crystal	theory	result
O migration along the O–Si⁴⁺–O path at the Si(001)/SiO2 interface in the +1 charge state under +2.0% strain (model B, around site 16, Si–O–Si angles 143° and 152°)	hybrid DFT (HSE06)	formation energy referenced to the atom in crystalline Si and the host in the same charge state 4.29 eV; site energy difference (final site minus initial site) 0.200 eV; hopping barrier 0.45 eV
Σ13(510) molybdenum grain boundary containing one vacancy at the spacious site and another at the compressed site	HSE06 (our DFT code, on a learned potential's structure, coarse mesh)	E_seg per defect -3.35 eV; γGB 2.23 J m⁻²
P_Si in the film at the a-Y0.33Si0.67/Si interface (sample 4, site 3, neighbors: 3 Y, 3 Si)	a tunnelling model on HSE06 + SOC	log₁₀(ρc in Ω·cm²) -8.43
oxygen on a -2% strained rhenium (0001) surface with a layer of technetium just beneath the top atomic layer	r2SCAN (our DFT code, free layers: 3, k points: 18, layers: 6)	Ead of O at 1/4 ML coverage -3.66 eV; ΔΦ at 1/4 ML 0.14 eV
(11-24) ruthenium grain boundary with the atom at its small-volume site removed	DFT (r2SCAN)	E_seg per defect -2.14 eV; γGB 2.27 J m⁻²; excess volume ΔV/A 0.347 Å; resistance-area product 0.75 fΩ m²
Si hopping along Si³⁺-Ge(for O)-Si⁴⁺ at a Si(001)/SiO2 interface, model A (across 2: Si-O-Si 124°)	r2SCAN (CP2K, relaxed, force limit: 0.015)	site energy difference (final site minus initial site) 0.240 eV
Ge hopping along O-Si⁴⁺-O at a Si(110)/SiO2 interface, model D (around 25: Si-O-Si 141° and 127°)	HSE06 (CP2K, on relaxed structures)	site energy difference (final site minus initial site) 1.24 eV
Si hopping along Si¹⁺-Si¹⁺-O at a Si(110)/SiO2 interface, model A (entry 61: Si-Si 2.31 Å, Si-O-Si 150°) at -0.1% strain	hybrid DFT (HSE06)	E_form vs. the atom in crystalline Si 4.45 eV; site energy difference (final site minus initial site) -2.20 eV
a (20-23) grain boundary in Ru with C in hole 1	LDA (CP2K, on a learned potential's structure)	resistance-area product 0.652 fΩ m²
a Σ3(112) grain boundary in Ir with B in hole 1 and S for its roomy atom and Si for its tight atom	r2SCAN (VASP, on a learned potential's structure, mesh ang: 32)	E_seg per defect -1.28 eV; γGB -2.45 J m⁻²
sample 4 of the contact of amorphous Ti0.33Si0.67 on silicon with Si replaced by Sn at plane 2, site 2 (4 Si neighbours)	HSE06 (VASP, unrelaxed, spin orbit: False)	bulk-to-site segregation energy -0.04 eV; electron Schottky barrier shift ΔφBn -0.011 eV
Σ19(331) grain boundary in Cu with substitutional S at the loose site (2-fold supercell)	r2SCAN (our DFT code, on a learned potential's structure, coarse mesh)	E_seg per defect -0.81 eV; γGB 0.48 J m⁻²
P migrating along the Si³⁺–O–Si³⁺ bridge at the Si(001)/SiO2 interface (model B, site 6, ∠Si–O–Si = 137°)	HSE06 (CP2K, on relaxed structures, arrangements: 5, cutoff ry: 1200, force limit: 0.02)	E_form vs. the atom in crystalline Si 3.82 eV
a (20-21) grain boundary in Ru with S in hole 1 and O in hole 3	r2SCAN (CP2K, on a learned potential's structure, mesh ang: 28, transmission mesh ang: 130)	resistance-area product 0.884 fΩ m²
B hopping along Si⁰-Si³⁺-S(for O) at a Si(110)/SiO2 interface, model B (entry 1: Si-Si 2.43 Å, Si-O-Si 123°) at -3.0% strain with charge +1	r2SCAN (VASP, on a learned potential's structure)	site energy difference (final site minus initial site) 1.06 eV
a Σ11(113) grain boundary in Rh with P for its tight atom	r2SCAN (CP2K, on a learned potential's structure, mesh ang: 28, transmission mesh ang: 130)	resistance-area product 0.596 fΩ m²
P_Si in the film at the a-Ti0.50Si0.50/Si interface (sample 8, site 2, neighbors: 2 Ti, 4 Si)	HSE06 (VASP, unrelaxed, k points: 4)	bulk-to-site segregation energy -0.29 eV; electron Schottky barrier shift ΔφBn -0.086 eV
Mo Σ3(111) GB with O (site 1) and C (site 3) interstitials	DFT (r2SCAN)	excess volume ΔV/A 0.868 Å; resistance-area product 1.868 fΩ m²
Se diffusion via the O–Si⁴⁺–O path at the SiO2/Si(001) interface (model A, around site 21, ∠Si–O–Si = 144° and 139°)	r2SCAN (VASP, on a learned potential's structure)	hopping barrier 0.3 eV
oxygen on a monolayer of Pt on Ag on Pd(111)	BEEF-vdW (VASP, free layers: 2, k points: 12, layers: 4, spin orbit: False)	Ead of O at 1/4 ML coverage -0.90 eV; wavenumber of the perpendicular mode of adsorbed O at 1/4 ML 441 cm-1
S-doped Mo Σ3(112) grain boundary (interstitial site 1)	LDA (Quantum ESPRESSO, on a learned potential's structure, mesh ang: 31)	E_seg per defect -1.00 eV; γGB -0.69 J m⁻²
oxygen on Rh_ML/Pt(111) exposed to 30 L O2 at 400 K	kinetic Monte Carlo on the mean of r2SCAN and BEEF-vdW	oxygen coverage 0.51 ML
sample 4 of the contact of amorphous Ni0.50Si0.50 on silicon with Si replaced by S at plane 3, site 2 (4 Si neighbours)	DFT (r2SCAN)	volume change on adding the dopant 2.15 Å3; energy left over after taking out the dopant atom -4e-05 eV; residual volume change after dopant removal (absolute value) 0.29 Å3
sample 1 of the contact of amorphous Ti0.50Ge0.50 on germanium with Ge replaced by B at plane 3, site 2 (4 Ge neighbours)	HSE06 (our DFT code, unrelaxed, k points: 2)	bulk-to-site segregation energy -0.13 eV; electron Schottky barrier shift ΔφBn 0.490 eV
S for Si in the film (site 1, with 2 Ti and 2 Si as neighbours) at a contact of amorphous Ti0.50Si0.50 on Si, wide sample 9	DFT (r2SCAN)	volume change on adding the dopant -1.23 Å3; energy left over after taking out the dopant atom 0.0019 eV; residual volume change after dopant removal (absolute value) 0.95 Å3
vanadium (110) surface with adsorbed O from an O2 exposure of 3 × 10⁻⁶ Torr·s at 350 K	the mean of r2SCAN and BEEF-vdW	Ead of the most recently adsorbed O atoms -5.11 eV; adsorption energy averaged over all adsorbed O atoms -5.15 eV
As_Si in the film at the a-Ti0.50Si0.50/Si interface (sample 6, site 11, neighbors: 5 Ti, 2 Si)	r2SCAN (VASP, relaxed, k points: 4)	bulk-to-site segregation energy -0.14 eV; electron Schottky barrier shift ΔφBn -0.014 eV; volume change on adding the dopant 2.24 Å3
sample 3 of the contact of amorphous Ni0.50Si0.50 on silicon with Si replaced by Se at plane 1, site 1 (4 Si neighbours)	r2SCAN (VASP, unrelaxed)	bulk-to-site segregation energy -1.40 eV; electron Schottky barrier shift ΔφBn -0.789 eV
oxygen on Pd_ML/Os(0001)	RPA (GPAW, free layers: 2, k points: 12, layers: 4)	O adsorption energy (θ = 1/2 → 1 ML) 0.87 eV
oxygen on Pt(111) at +1% strain	the mean of r2SCAN and BEEF-vdW	Ead of O at 1/4 ML coverage -1.16 eV; ΔΦ at 1/4 ML 0.14 eV; surface–subsurface layer swap energy with adsorbed O 0.00 eV atom⁻¹
insertion GeH(OH) + H3Si–NH2 → H3Si–GeH(OH)–NH2	MP2 (Psi4, basis: jun-cc-pV(Q+d)Z)	complex binding energy 55.26 kJ mol⁻¹
Σ27(115) copper grain boundary with carbon segregated to interstitial position 1 in a cell 2 times the base size	DFT (r2SCAN)	E_seg per defect -0.97 eV; excess volume ΔV/A 0.292 Å